crystal; case; method; remark; result
tetragonal (P42/nmc) HfO2 with Zr on 75% of the cation sites; stress-free, one quasi-random Zr24Hf8O64 cell; r²SCAN+rVV10; this method missed its lab check; "mean strain-clamped static permittivity, electronic plus ionic 53.4; ε_min^S (static, smallest principal value) 17.9; intermediate principal static dielectric constant at constant strain 70.4; maximum principal static dielectric constant, strain-clamped 72.1"
m-phase HfO2 with P21/c symmetry; epitaxially strained to the (001) plane of the polar phase at +2% biaxial strain, in its own lowest-energy orientation; PBEsol; not checked against measurements; "mean strain-clamped static permittivity, electronic plus ionic 18.2; clamped static ε⊥ with the long axis and the twofold axis in-plane 20.9; ε∞ (mean) 4.93; ε_min^S (static, smallest principal value) 15.2; intermediate principal static dielectric constant at constant strain 18.3; maximum principal static dielectric constant, strain-clamped 21.0"
tetragonal (P42/nmc) ZrO2 with Ge on 12.5% of the cation sites, with the dopants clustered on neighbouring sites; stress-free, Zr28Ge4O64 cell; LDA; the same calculation in r2SCAN+rVV10 missed its lab check; "mean strain-clamped static permittivity, electronic plus ionic 34.3; ε_min^S (static, smallest principal value) 20.4; intermediate principal static dielectric constant at constant strain 39.4; maximum principal static dielectric constant, strain-clamped 43.0"
ZrO2:(La,H) in the polar Pca2₁ phase, 6.25% cation-site La and 3.12% anion-site H; fully relaxed Zr30La2O62H2 supercell, one special quasi-random structure; r2SCAN; -; "mean strain-clamped static permittivity, electronic plus ionic 26.0; εa at fixed strain (static, long axis) 22.0; static relative permittivity εr along the b axis at constant strain 27.8; κ along the polar axis c (static, fixed strain) 28.3"
perovskite BaTiO3 with 3 Sn for Ti in 8 formula units; one quasi-random cell, stress-free, space group Cm, pseudocubic axes a ≤ b ≤ c, single domain at 0 K and fixed strain; PBEsol; "the same calculation in r2SCAN+rVV10 missed its lab check; the cell is polar, so this may be a frozen ferroelectric's response"; "mean static relative permittivity 32.5; static εr (E ∥ a) 33.1; static dielectric constant along b 32.1; static dielectric constant along c 32.1"
tetragonal (P42/nmc) phase of Hf0.5Zr0.5O2 doped with Sc on 6.25% of cation sites, with 1.56% of the O sites vacant for charge compensation; film constrained in plane to the (111) net of the polar phase, biaxially strained by -3%, own lowest-energy orientation, alloy modeled by one Hf15Zr15Sc2O63 SQS; LDA; "the same calculation in r2SCAN+rVV10 missed its lab check; the tetragonal cell is distorted, and is tetragonal only on average"; "mean strain-clamped static permittivity, electronic plus ionic 22.1; static permittivity normal to the film at fixed strain, with its fourfold axis at about 55° to the film's normal 19.6; ε_min^S (static, smallest principal value) 17.0; intermediate principal static dielectric constant at constant strain 22.5; maximum principal static dielectric constant, strain-clamped 26.8"
monoclinic P21/c phase of HfO2 with 6.25% of its cations replaced by Y, one adjacent cation plane after another along the c axis of the polar phase, and 1.56% of its O atoms removed for charge neutrality; fully relaxed Hf30Y2O63 supercell; r²SCAN+rVV10; -; "mean strain-clamped static permittivity, electronic plus ionic 17.0; ε_min^S (static, smallest principal value) 14.3; intermediate principal static dielectric constant at constant strain 17.6; maximum principal static dielectric constant, strain-clamped 19.2"
tetragonal (P42/nmc) phase of ZrO2 doped with Mg on 3.12% of cation sites, with 1.56% of the O sites vacant for charge compensation; film constrained in plane to the (111) net of the polar phase, biaxially strained by -1%, own lowest-energy orientation, alloy modeled by one Zr31MgO63 SQS; r2SCAN; the same calculation in r2SCAN+rVV10 missed its lab check; "mean strain-clamped static permittivity, electronic plus ionic 59.5; static permittivity normal to the film at fixed strain, with its fourfold axis at about 55° to the film's normal 79.3; ε_min^S (static, smallest principal value) 18.9; intermediate principal static dielectric constant at constant strain 53.0; maximum principal static dielectric constant, strain-clamped 106.7"
HfO2 in the polar orthorhombic Pca2_1 structure doped with Sn at 6.25% of cation sites and containing uncompensated O vacancies at 3.12% of O sites; fully relaxed Hf30Sn2O62 supercell, one special quasi-random structure; r2SCAN; not checked against measurements; "mean strain-clamped static permittivity, electronic plus ionic 22.7; ε∞ (mean) 4.88; εa at fixed strain (static, long axis) 20.4; static relative permittivity εr along the b axis at constant strain 24.1; κ along the polar axis c (static, fixed strain) 23.5"
polar orthorhombic (Pca21) ZrO2; (111) film, biaxial in-plane strain of 0%; r²SCAN+rVV10; not checked against measurements; "mean strain-clamped static permittivity, electronic plus ionic 25.0; out-of-plane static dielectric constant at fixed strain 25.1; ε∞ (mean) 5.06; εa at fixed strain (static, long axis) 21.4; static relative permittivity εr along the b axis at constant strain 26.9; κ along the polar axis c (static, fixed strain) 26.7"
N-doped tetragonal (P42/nmc) HfO2 with N on 3.12% of anion sites and charge-compensating O vacancies on 1.56% of O sites; sharing the in-plane lattice of the polar phase's (111) film at +2% biaxial strain, in the orientation where its own energy is lowest, Hf32O61N2 computational cell; r²SCAN+rVV10; "this method missed its lab check; the tetragonal cell is distorted, and is tetragonal only on average"; "mean strain-clamped static permittivity, electronic plus ionic 26.6; static permittivity normal to the film at fixed strain, with its fourfold axis at about 55° to the film's normal 24.6; ε_min^S (static, smallest principal value) 20.0; intermediate principal static dielectric constant at constant strain 29.0; maximum principal static dielectric constant, strain-clamped 30.8"
perovskite polymorph of KTaO3; (001) film at 0% biaxial strain, space group Pm-3m, pseudocubic axes a ≤ b, single domain at 0 K and fixed strain; LDA; "the same calculation in r2SCAN+rVV10 missed its lab check; the soft mode is very sensitive to the pseudopotentials"; "mean static relative permittivity 161; static dielectric constant perpendicular to the film 157; static εr (E ∥ a) 163; static dielectric constant along b 163; static dielectric constant along c 157"
t-HfO2 (space group P42/nmc) with 6.25% Y on cation sites, 1.56% compensating V_O and 1.56% uncompensated V_O, each per O site; fully relaxed Hf30Y2O62 supercell, one special quasi-random structure; LDA; "the same calculation in r2SCAN+rVV10 missed its lab check; the atoms moved further after the cell was relaxed, which leaves some stress"; "mean strain-clamped static permittivity, electronic plus ionic 42.3; ε_min^S (static, smallest principal value) 22.2; intermediate principal static dielectric constant at constant strain 46.5; maximum principal static dielectric constant, strain-clamped 58.1"
monoclinic (P21/c) Hf0.5Zr0.5O2 with Mg on 6.25% of the cation sites and compensating vacancies on 3.12% of the O sites; clamped to the polar phase's (001) plane at -2% biaxial strain, in its own lowest orientation, one quasi-random Hf15Zr15Mg2O62 cell; r2SCAN; not checked against measurements; "mean strain-clamped static permittivity, electronic plus ionic 17.3; static κ normal to the film at fixed strain, long axis out-of-plane, 2-fold axis in-plane 15.5; ε∞ (mean) 4.58; ε_min^S (static, smallest principal value) 15.2; intermediate principal static dielectric constant at constant strain 18.2; maximum principal static dielectric constant, strain-clamped 18.4"
P21/c monoclinic phase of Hf0.5Zr0.5O2 with Si dopants occupying 3.12% of cation sites; fully relaxed Zr16Hf15SiO64 supercell, one special quasi-random structure; r2SCAN; -; "mean strain-clamped static permittivity, electronic plus ionic 18.5; ε_min^S (static, smallest principal value) 15.5; intermediate principal static dielectric constant at constant strain 18.9; maximum principal static dielectric constant, strain-clamped 21.1"
monoclinic (P21/c) Hf0.5Zr0.5O2 with Mg on 3.12% of the cation sites and compensating vacancies on 1.56% of the O sites; stress-free, one quasi-random Zr16Hf15MgO63 cell; r2SCAN; -; "mean strain-clamped static permittivity, electronic plus ionic 18.6; ε_min^S (static, smallest principal value) 15.5; intermediate principal static dielectric constant at constant strain 19.4; maximum principal static dielectric constant, strain-clamped 20.8"
polar orthorhombic (Pca21) ZrO2 with Sc on 6.25% of the cation sites and Mo on 3.12% of the cation sites; stress-free, one quasi-random Zr29Sc2MoO64 cell; r²SCAN+rVV10; -; "mean strain-clamped static permittivity, electronic plus ionic 26.3; εa at fixed strain (static, long axis) 21.7; static relative permittivity εr along the b axis at constant strain 28.1; κ along the polar axis c (static, fixed strain) 29.2"
monoclinic P21/c phase of ZrO2 with 3.12 cat.% Sn and an uncompensated O-vacancy site fraction of 1.56%; fully relaxed Zr31SnO63 supercell, one special quasi-random structure; r²SCAN+rVV10; not checked against measurements; "mean strain-clamped static permittivity, electronic plus ionic 20.6; ε∞ (mean) 5.02; ε_min^S (static, smallest principal value) 17.0; intermediate principal static dielectric constant at constant strain 21.6; maximum principal static dielectric constant, strain-clamped 23.1"
tetragonal (P42/nmc) phase of ZrO2 doped with Y on 12.5% of cation sites, with 3.12% of the O sites vacant for charge compensation; film constrained in plane to the (111) net of the polar phase, biaxially strained by -2%, own lowest-energy orientation, alloy modeled by one Zr28Y4O62 SQS; PBEsol; "the same calculation in r2SCAN+rVV10 missed its lab check; the tetragonal cell is distorted, and is tetragonal only on average"; "mean strain-clamped static permittivity, electronic plus ionic 38.6; static permittivity normal to the film at fixed strain, with its fourfold axis at about 55° to the film's normal 42.8; ε_min^S (static, smallest principal value) 28.8; intermediate principal static dielectric constant at constant strain 39.2; maximum principal static dielectric constant, strain-clamped 47.9"
rutile-based superlattice of TiO2 and ZrO2 layered parallel to the (100) plane; 2 and 2 cation planes in turn, stress-free, space group Pc, the ideal rutile cell's axes, single domain at 0 K and fixed strain; LDA; "the same calculation in r2SCAN+rVV10 missed its lab check; the cell is polar, so this may be a frozen ferroelectric's response; undoped rutile TiO2 comes out much too soft"; "mean static relative permittivity 42.9; out-of-plane static dielectric constant 43.1; static εr (E ∥ a) 43.1; static dielectric constant along b 46.9; static dielectric constant along c 38.7"
perovskite SrTiO3; (001) film at -0.5% biaxial strain, space group I4/mcm, pseudocubic axes a ≤ b, single domain at 0 K and fixed strain; LDA; "the same calculation in r2SCAN+rVV10 missed its lab check; a very soft mode makes the permittivity uncertain normal to the film; functionals disagree over twofold along one direction; functionals disagree on whether it's polar; omits the quantum motion that keeps real SrTiO3 non-polar"; "mean static relative permittivity 600; static dielectric constant perpendicular to the film 940; static εr (E ∥ a) 425; static dielectric constant along b 425; static dielectric constant along c 940"
yttrium- and fluorine-doped tetragonal HfO2 (space group P42/nmc) with Y on 6.25% of the cation sites and F on 3.12% of the anion sites; fully relaxed Hf30Y2O62F2 supercell, one special quasi-random structure; PBEsol; "the same calculation in r2SCAN+rVV10 missed its lab check; the tetragonal cell is distorted, and is tetragonal only on average; the cell is held, and may deform if free"; "mean strain-clamped static permittivity, electronic plus ionic 33.5; ε_min^S (static, smallest principal value) 21.0; intermediate principal static dielectric constant at constant strain 36.0; maximum principal static dielectric constant, strain-clamped 43.6"
polar orthorhombic (Pca21) ZrO2 with Gd on 12.5% of the cation sites and Nb on 12.5% of the cation sites; stress-free, one quasi-random Zr24Gd4Nb4O64 cell; HSE06; the polar phase is strongly distorted; "mean strain-clamped static permittivity, electronic plus ionic 35.8; εa at fixed strain (static, long axis) 21.8; static relative permittivity εr along the b axis at constant strain 34.6; κ along the polar axis c (static, fixed strain) 50.9"
polar orthorhombic (Pca21) HfO2 with La on 6.25% of the cation sites and compensating vacancies on 1.56% of the O sites; film orientation (001), -3% biaxial strain, Hf30La2O63 simulation cell, one quasi-random structure; r²SCAN+rVV10; not checked against measurements; "mean strain-clamped static permittivity, electronic plus ionic 20.6; out-of-plane static dielectric constant at fixed strain 23.0; ε∞ (mean) 4.75; εa at fixed strain (static, long axis) 18.1; static relative permittivity εr along the b axis at constant strain 20.6; κ along the polar axis c (static, fixed strain) 23.0"